Calculated properties

gaseous Zr(NH2)(NMe2), name: amido(dimethylamido)zirconium
functional: G0W0@ωB97X-D3(BJ)//ωB97X-D3(BJ)
remark: not checked against measurements; a ground state's spin is unsure; spin-contaminated
BE of occupied level 7 (levels counted from the highest, degeneracies grouped): 13.3 eV
BE of occupied level 8 (levels counted from the highest, degeneracies grouped): 14.0 eV
BE of occupied level 9 (levels counted from the highest, degeneracies grouped): 15.2 eV
BE of occupied level 10 (levels counted from the highest, degeneracies grouped): 15.5 eV
BE of occupied level 11 (levels counted from the highest, degeneracies grouped): 15.8 eV
BE of occupied level 12 (levels counted from the highest, degeneracies grouped): 19.9 eV

bilayer of α-In2Se3-type In2Te3 (fourfold side down) sliding from AbBcA BcCaB to AbBcA CaAbC stacking, atomic planes listed from the bottom, A/B/C for anions and a/b/c for cations
functional: LDA
remark: not checked against measurements; a layer's own planes slip at some shifts, so it may keep its form only by symmetry
unit-cell parameter frozen at the single-layer value: 4.264 Å

gaseous Te(OH), name: hydroxotellurium
functional: G0W0@ωB97X-D3(BJ)//ωB97X-D3(BJ)
remark: not checked against measurements
BE of occupied level 7 (levels counted from the highest, degeneracies grouped): 16.5 eV
BE of occupied level 8 (levels counted from the highest, degeneracies grouped): 19.5 eV
BE of occupied level 9 (levels counted from the highest, degeneracies grouped): 20.2 eV
BE of occupied level 10 (levels counted from the highest, degeneracies grouped): 31.2 eV

amorphous HfO2 with 6.7 OH/nm², band of the O-H stretch of hydrogen-bonded OH bonded to two Hf (the higher in wavenumber of 2 such; one mode per cell) at the reacting site after the step O-H* + MoO2Cl2 → O-MoO2Cl* + HCl, computational cell 1.2 nm² in area
functional: rev-vdW-DF2
remark: not checked against measurements; one small patch, and a learned potential made the glass; the product may have lower forms
absolute IR intensity A per cell (E-field perpendicular to the surface): 44 km/mol